{"compound": "aluminum alloyed with 0.11% calcium and having 200 nm grains with Σ5(310) boundaries", "method": "PBE with saddles", "activation energy of the metal in the covered boundary [eV]": 1.06, "solute left in the grains [at%]": 0.046, "segregation energy [eV]": -1.43, "log10 of the lifetime in hours": 3.53}
{"compound": "trigonal LuCu₂InO₄", "space_group": "P3̄m1", "method": "DFT (PBEsol)", "net magnetic moment [μB/atom]": 0.00}